scheelite-type NaO4I in I41/a, +1% biaxial strain in the (001) plane, other dimensions held | PET-OMAD-S (machine-learned potential) | E(ε) − E(0) 0.600 meV/atom | direction-averaged in-plane stress σ<sub>ip</sub> (positive for tension) 0.640 GPa
monoclinic Sn<sub>2</sub>HfS<sub>2</sub>Se<sub>4</sub> in #8, +0.8% uniaxial strain along [010] | rev-vdW-DF2 | E(ε) − E(0) 0.485 meV/atom | uniaxial stress (+ tensile, − compressive) 0.798 GPa
Cd2TaN3 in C2/m, +2.4% uniaxial strain along [100], other dimensions held | PET-OMAD-S (machine-learned potential) | E(ε) − E(0) 6.463 meV/atom | uniaxial stress (+ tensile, − compressive) 6.804 GPa
monoclinic C<sub>16</sub>H<sub>10</sub>HgN<sub>4</sub>S<sub>4</sub> in #5, -2.4% biaxial strain in the (001) plane, other dimensions held | r2SCAN+D3(BJ) | E(ε) − E(0) 1.319 meV/atom | direction-averaged in-plane stress σ<sub>ip</sub> (positive for tension) -0.792 GPa
BaSi7P10 in P1, +1.6% biaxial strain in the (001) plane | PET-OMat-S (machine-learned potential) | E(ε) − E(0) 4.024 meV/atom | direction-averaged in-plane stress σ<sub>ip</sub> (positive for tension) 1.886 GPa
rhombohedral Ga<sub>4</sub>Ni<sub>2</sub>CoCa in #166, -0.75% biaxial strain in the (10-10) plane | PBEsol | E(ε) − E(0) 0.903 meV/atom | direction-averaged in-plane stress σ<sub>ip</sub> (positive for tension) -0.971 GPa
cubic NiCr<sub>3</sub> in #223, +1% biaxial strain in the (001) plane | PET-OMat-S (machine-learned potential) | E(ε) − E(0) 2.784 meV/atom | direction-averaged in-plane stress σ<sub>ip</sub> (positive for tension) 3.934 GPa
tetragonal VTi<sub>4</sub>Ge<sub>3</sub> in #140, -1.2% uniaxial strain along [110] | PET-OMAD-S (machine-learned potential) | E(ε) − E(0) 1.739 meV/atom | uniaxial stress (+ tensile, − compressive) -3.107 GPa
monoclinic GaIn<sub>3</sub>P<sub>3</sub>Sb in #8, +3% uniaxial strain along [010] | PET-OMAD-S (machine-learned potential) | E(ε) − E(0) 4.590 meV/atom | uniaxial stress (+ tensile, − compressive) 1.909 GPa
WC-type zirconium monotelluride, -2.4% uniaxial strain along [11-20] | PET-OMAD-S (machine-learned potential) | E(ε) − E(0) 4.889 meV/atom | uniaxial stress (+ tensile, − compressive) -2.846 GPa
tetragonal HgPdCs<sub>2</sub>Br<sub>6</sub> in #139, -3% uniaxial strain along [100], other dimensions held | PET-OMat-S (machine-learned potential) | E(ε) − E(0) 1.863 meV/atom | uniaxial stress (+ tensile, − compressive) -0.604 GPa
chalcopyrite AgAlSe2 in I-42d, +1% biaxial strain in the (001) plane, other dimensions held | AM05 | E(ε) − E(0) 1.839 meV/atom | direction-averaged in-plane stress σ<sub>ip</sub> (positive for tension) 1.216 GPa